DFT results

InGaZnO4 (amorphous), O atom (bonded to 1 In, 2 Ga and 1 Zn; 3.55 Å from the defect) at an O vacancy (charge 0; the missing O was bonded to 2 In, 1 Ga and 1 Zn; nearest metals In at 1.9 Å, Zn at 2.0 Å, Ga at 2.0 Å, In at 2.1 Å and Zn at 3.3 Å) by LAK on r2SCAN geometries (remark: such values missed their lab check; a learned potential made the glass) -> electric quadrupole coupling constant C_Q of the O-17 nucleus -2.29 MHz